Calculated properties

* individual Nb adatom on a bare (100)-oriented cubic TaN substrate with structural distortion, unreacted with the surface: RPBE (remark: the same calculation in r2SCAN+rVV10 missed its lab check; rests on an intact structure that is metastable against reacting with the surface; a soft, vacancy-free slab, unlike the real crystal) binding energy against the free atom (positive if bound) 3.73 eV
* lone manganese adatom on otherwise adsorbate-free β-Mo2N(001), unreacted with the surface: PBEsol (remark: the same calculation in r2SCAN+rVV10 missed its lab check) binding energy against the free atom (positive if bound) 3.36 eV
* single Mg adatom on bare rutile TiO2(110), unreacted with the surface: HSE06+D3(BJ)//r2SCAN+rVV10 (remark: the same calculation in r2SCAN+rVV10 missed its lab check; the program warned about an electronic state; depends on the slab's thickness) binding energy against the free atom (positive if bound) 1.80 eV
* single Au adatom on H-terminated Si(111) (one H per surface Si atom), allowing chemical reaction with the surface: r2SCAN+rVV10 (remark: this method missed its lab check; it reacts with the surface, and a lower structure may well be missing) binding energy against the free atom (positive if bound) 1.61 eV
* Ti adatom/4H-SiC(0001):H (one H on each outermost Si), allowing chemical reaction with the surface: r2SCAN+rVV10 (remark: this method missed its lab check; it reacts with the surface, and a lower structure may well be missing) binding energy against the free atom (positive if bound) 2.04 eV
* isolated Ti adatom on hydroxylated α-Al2O3(0001) with 15.3 bridging OH per nm², allowing chemical reaction with the surface: r2SCAN+rVV10 (remark: this method missed its lab check; includes the adatoms' reaction with the surface's H; it reacts with the surface, and a lower structure may well be missing) binding energy against the free atom (positive if bound) 6.21 eV
* one adsorbed Ti atom on the bare (110) surface of RuAl, unreacted with the surface: RPBE (remark: the same calculation in r2SCAN+rVV10 missed its lab check) binding energy against the free atom (positive if bound) 5.37 eV
* lone rhenium adatom on monolayer WS2, unreacted with the surface: rev-vdW-DF2 (remark: the same calculation in r2SCAN+rVV10 missed its lab check; the intact adatom is only metastable) binding energy against the free atom (positive if bound) 1.36 eV
* one adsorbed Bi atom on the bare (110) surface of NiAl, unreacted with the surface: r2SCAN+rVV10 (remark: this method missed its lab check) binding energy against the free atom (positive if bound) 3.36 eV
* single Mg adatom on the bare wurtzite ZnO(10-10) surface, unreacted with the surface: rev-vdW-DF2 (remark: the same calculation in r2SCAN+rVV10 missed its lab check; rests on an intact structure that is metastable against reacting with the surface) binding energy against the free atom (positive if bound) 1.96 eV
* a single Fe adatom on bare Ge(100), with buckled dimers (p(2×2)), including any reaction with the surface: r2SCAN+rVV10 (remark: this method missed its lab check; may include a change of the surface itself; an atom lies within the surface; it reacts with the surface, and a lower structure may well be missing) binding energy against the free atom (positive if bound) 4.16 eV
* lone rhenium adatom on monolayer MoS2, unreacted with the surface: r2SCAN+rVV10 (remark: this method missed its lab check; the intact adatom is only metastable) binding energy against the free atom (positive if bound) 1.69 eV
* isolated Nb adatom on W(110) with a 0.5 ML (2×1) overlayer of O occupying threefold hollow sites, allowing chemical reaction with the surface: r2SCAN+rVV10 (remark: this method missed its lab check; it reacts with the surface, and a lower structure may well be missing) binding energy against the free atom (positive if bound) 5.56 eV
* isolated zinc adatom on TiN(111) with NH groups filling all nitrogen sites of the next growth layer, unreacted with the surface: PBEsol (remark: the same calculation in r2SCAN+rVV10 missed its lab check; an idealized termination) binding energy against the free atom (positive if bound) 0.13 eV
* one adsorbed Re atom on the bare (10-10) surface of GaN, unreacted with the surface: r2SCAN+rVV10 (remark: this method missed its lab check; rests on an intact structure that is metastable against reacting with the surface) binding energy against the free atom (positive if bound) 3.26 eV
* single bismuth adatom supported on monolayer PtSe2 in the 1T phase, unreacted with the surface: rev-vdW-DF2 (remark: the same calculation in r2SCAN+rVV10 missed its lab check) binding energy against the free atom (positive if bound) 0.86 eV
* one adsorbed Pt atom on the bare (100) surface of TiC, unreacted with the surface: PBEsol (remark: the same calculation in r2SCAN+rVV10 missed its lab check; the program warned about an electronic state) binding energy against the free atom (positive if bound) 5.13 eV
* a single In adatom on monolayer MoTe2, unreacted with the surface: r2SCAN+rVV10 (remark: this method missed its lab check) binding energy against the free atom (positive if bound) 1.31 eV
* isolated Mn adatom on Al(111), unreacted with the surface: RPBE (remark: the same calculation in r2SCAN+rVV10 missed its lab check) binding energy against the free atom (positive if bound) 1.85 eV
* isolated Ta adatom on Rh(111), unreacted with the surface: r2SCAN+rVV10 (remark: this method missed its lab check; the slab's magnetism may be an artefact) binding energy against the free atom (positive if bound) 8.09 eV
* isolated In adatom on Ir(111), unreacted with the surface: PBEsol (remark: the same calculation in r2SCAN+rVV10 missed its lab check) binding energy against the free atom (positive if bound) 3.59 eV
* one adsorbed Re atom on the bare (110) surface of RuO2, allowing chemical reaction with the surface: r2SCAN+rVV10 (remark: this method missed its lab check; it reacts with the surface, and a lower structure may well be missing; the slab's magnetism may be an artefact) binding energy against the free atom (positive if bound) 6.84 eV